compound; space group; system; theory; remark; result
gaseous SiMe2(OPh); -; name: dimethyl(phenoxo)silicon; ωB97M-V//ωB97X-D3(BJ); not checked against measurements; adiabatic electron affinity Eea 1.44 eV
amorphous InGaZnO4 of low density (5.53 g/cm³); -; "O atom (bonded to 2 In and 2 Zn; 2.58 Å from the defect) at an O vacancy holding two H (charge 0; as two H on metals; the missing O was bonded to 2 In, 1 Ga and 1 Zn; nearest metals Ga at 1.7 Å, Zn at 2.1 Å, In at 2.5 Å, In at 2.8 Å and Ga at 2.9 Å)"; HSE06 on r²SCAN geometries; "such values missed their lab check; a learned potential made the glass"; ¹⁷O quadrupolar coupling constant C_Q -1.96 MHz
bare Cu(111) slab; -; "reaction CoCp2 → C10H9Co* + H* (by C-H scission; CoCp2 = bis(cyclopentadienyl)cobalt) at a full inhibitor layer of acetylacetone (enol) (bound by Hacac → C5H7O2* + ½ H2; 2.7 per nm²), 1.48 nm² periodic slab model"; r²SCAN+rVV10; "not checked against measurements; the inhibitors move aside, over an unknown barrier"; "saddle-point energy relative to the isolated reactants 0.90 eV; activation barrier from the adsorbed state 1.62 eV; change in transition-state energy due to the inhibitor (inhibited − uninhibited, most favorable site on each) 1.02 eV; energy of the adsorbed products relative to the separated reactants -0.15 eV"
gaseous InH(NH3)⁺; -; doublet, cation of: amminehydridoindium; ωB97X-D3(BJ); -; "net Hirshfeld charge on the In atom 0.70 e; net Hirshfeld charge on the single-atom hydrogen ligand of the central indium -0.05 e; stockholder (Hirshfeld) charge on the ammine group 0.34 e; integrated spin density on the In atom (Hirshfeld partitioning) 0.71; Hirshfeld spin on the terminal H bound directly to the central In 0.23; integrated Hirshfeld spin density on the NH₃ ligand 0.06"
Ruddlesden-Popper-type Sr2TiO4 with calcium substituting for 2 of the strontium atoms in 4 formula units; -; lowest arrangement found, stress-free, space group Cm, the ideal Ruddlesden-Popper cell's axes a ≤ b, single domain at 0 K and fixed strain; r²SCAN+rVV10 with PBEsol's Born charges and ε∞; "this method missed its lab check; a very soft mode makes the permittivity uncertain along one axis; its symmetry isn't settled"; "average static permittivity ⟨εs⟩ 57.9; εa(0) 71.1; static κ along the b axis 82.7; static k value in the c direction 19.8"
Mn at the symmetric Σ5 (310)[001] tilt GB in Mo (bcc); -; substitutional (Mo replaced), solute loading 1.27 atoms per nm²; DFT (LDA); the functionals differ on the solute's moment; Mn dopant magnetic moment 1.71 μ_B
oxygen interstitial in an amorphous HfO2 capacitor stack with TiN(001) electrodes and 5.2 additional O atoms per nm²; -; 1.5 Å from the terminating plane of the electrode at interface 1, density per area 8.6×10¹³ cm⁻²; DFT-PBEsol; "one site in one model; includes another atom's leaving its site; includes a wider rearrangement of the stack; not checked against measurements"; formation energy with EF at the electrode Fermi level, relative to O2 molecules -1.51 eV
Ru(CH2CHCHCH2)(ads) on Ru(0001); -; -; rev-vdW-DF2; this method missed its lab check; formation energy with Ru(s), CH4(g) and H2(g) as reference states 3.79 eV
amorphous In-Ga oxide (In:Ga = 1:1); -; "Ga atom (bonded to 5 O; 3.17 Å from the defect) at an O vacancy holding two H (charge +2; as one H on metal and a hydroxyl; the missing O was bonded to 1 In and 2 Ga; nearest metals In at 2.0 Å, Ga at 2.2 Å, Ga at 2.2 Å, Ga at 3.2 Å and In at 3.3 Å)"; DFT-r2SCAN; "not checked against measurements; a learned potential made the glass; the structure isn't a minimum in HSE06; without the cell's charged background, about 0.2 eV higher per unit of positive charge; with the core hole its sign may differ"; "initial-state ΔBE(Ga 1s) vs. the Ga mean in the defect-free film 0.12 eV; initial-state gallium 1s core-electron binding energy minus that of the same atom without the defect -0.02 eV"
free-standing (111) slab of monoclinic (P21/c) ZrO2 with 2 cation layers; -; each surface carrying 4 added H2O per 49 Å²; HSE06 on r²SCAN+rVV10 geometries; "this method missed its lab check; sensitive to the arrangement of H; the k-mesh can miss a band edge"; ionization energy (IE) from the bulk VBM to the mean vacuum level of the two faces 7.17 eV
an O vacancy near the interface of amorphous SiO2 on amorphous InGaZnO4; -; 0.7 Å into the amorphous InGaZnO4 from interface 2, total charge +1, reaction: H in the O vacancy → the vacancy + H on a nearby anion; DFT-r2SCAN; "one path at one site in one model; the products have a lower arrangement; not checked against measurements"; reverse activation energy 0.93 eV
nitrogen incorporated in place of oxygen in an amorphous In-Zn-O network (In-to-Zn ratio of 1 to 1); -; site: O, original neighbors: Zn 1.97 Å, Zn 1.98 Å, Zn 2.02 Å, In 2.21 Å, Fermi level: CBM, reference states: ½N2 and ½O2; HSE06 (relaxed in HSE06); "a learned potential made the glass; not checked against measurements, and a related check on crystals missed; one site in one model"; "ΔEf (charge +1) 5.29 eV; ΔEf (charge 0) 4.79 eV; ΔEf (charge -1) 4.10 eV"
gaseous Al(C2H5)2Cl; -; -; ωB97X-D3(BJ); -; μ 2.16 D
ZrO2:Al (Pca2₁, 6.25% cation-site substitution, 1.56% of O sites vacant for charge balance); -; (111) film with εxx = εyy = 0% in the film plane, one quasirandom Zr30Al2O63 supercell, monodomain, index 1 for the long axis, index 3 for the polarization direction relative to fluorite; DFT (LDA); not checked against measurements; "C11 347 GPa; C22 389 GPa; C33 389 GPa; C23 135 GPa; C13 117 GPa; C12 141 GPa"
Cl-terminated Si(100)-(2×1) (one Cl per dimer atom); -; "surface Cl atom (bonded to Si; 1.1 Å below the adsorbate-free surface's top heavy atom) beside intact adsorbed imidazole, θ = 0.85 nm⁻²"; r²SCAN+rVV10; a bond of the surface opens; r(Cl-Si) 2.52 Å
the gas-phase ion-pair formation e⁻ + SiMe2(OEt)2 → SiMe(OEt)2⁺ + CH3⁻ + e⁻; -; -; PBE0-D3(BJ)//ωB97X-D3(BJ); not checked against measurements; thermochemical onset at 0 K 9.79 eV
the aqueous reaction HCl + Ge(OH)2(SiH3)2 → GeCl(OH)2(SiH3) + SiH4; -; undissociated molecules at 1 mol/L in pure water, no explicit solvent; ωB97M-V/C-PCM//B3LYP-D4; checked against only a few measurements; reaction free energy at 25 °C -77.3 kJ mol⁻¹
SiO2 (amorphous, dried, strained and exposed Si, free OH: 1.4/nm²); -; C atom (bonded to H and 2 O) of intact adsorbed HCOOH, θ = 0.69 nm⁻²; r²SCAN on r²SCAN+rVV10 geometries; "one small patch, and a learned potential made the glass; the surface is metastable, as it has a lower form; at best metastable, as a reacted form is lower; less sure, as electrons probably drifted into a level that the hole pulls down"; "Q_Bader of C (final state, incl. core-hole charge) 0.47 e; gain in QTAIM electron population of the adsorbate due to the core hole (exaggerates the charge transfer) 0.57"
wurtzite zinc oxide; P63mc, no. 186; complex formed by a silicon substitutional on zinc and a vacant zinc site, q = +1, S = 1/2, approximately C1 symmetry; DFT-HSE06; -; "net unpaired spin on all oxygen atoms combined 0.98 electrons; net unpaired spin on all silicon atoms combined 0.00 electrons; net unpaired spin on all zinc atoms combined 0.02 electrons"
the gas-phase protolysis Pt(CH3)2(cod) + HI → Pt(CH3)(cod)I + CH4; -; cod: 1,5-cyclooctadiene; transition-state theory with Eckart tunneling on ωB97M-V//ωB97X-D3(BJ); this method missed its lab check on rates; "decadic logarithm of the reaction rate constant in cm³ per molecule per second at 100 °C in the high-pressure limit -17.7; decadic logarithm of the reaction rate constant in cm³ per molecule per second at 200 °C in the high-pressure limit -17.0; decadic logarithm of the reaction rate constant in cm³ per molecule per second at 300 °C in the high-pressure limit -16.5; decadic logarithm of the reaction rate constant in cm³ per molecule per second at 400 °C in the high-pressure limit -16.1"
amorphous HfO2 with 6.7 OH/nm²; -; "reaction Hf(NEtMe)4 → HfC12H32N4(H)* (in which the surface's O-H bond parts, with what it took from the surface in brackets; Hf(NEtMe)4 = tetrakis(ethylmethylamido)hafnium) at a full inhibitor layer of acetic acid (bound by AcOH + OH* → C2H3O2* + H2O; 6.7 per nm²), less one molecule per cell,, 1.19 nm² periodic slab model"; r²SCAN+rVV10; one patch of a glass that a learned potential made; "N–H distance between the reacting atoms in the transition state 1.55 Å; O–H distance between the reacting atoms in the transition state 1.14 Å; Hf–O distance between the reacting atoms in the transition state 4.44 Å"
reaction of an adsorbed oxygen atom with NH2* to produce surface-bound NH and OH species on the Si-terminated C49-TiSi2(021) facet (unit cell with a < c < b); -; -; rev-vdW-DF2; not checked against measurements; ΔEr (each adsorbed species calculated separately) 0.50 eV
third transition state for cleavage of the Si–Sn bond in the SiGeSn cluster model SiF3-SnH3 by OH⁻ in aqueous solution; -; "3 further explicit waters, etchant at 1 mol/L, associative path; at this point: Si-O forms"; B3LYP-D4/C-PCM; -; "silicon–tin separation along the bond to the leaving group 4.984 Å; absolute value of the imaginary frequency 68 1/cm; forming Si–O bond distance 3.236 Å; ∠(forming bond, bond to LG) 57 °"
CoCl(CO)2 → Co(CO)2 + Cl (gas phase); -; -; B2GP-PLYP-D3(BJ)//ωB97X-D3(BJ); "not checked against measurements; the double hybrid and the other functionals disagree; spin-contaminated"; bond dissociation energy D_0 2.97 eV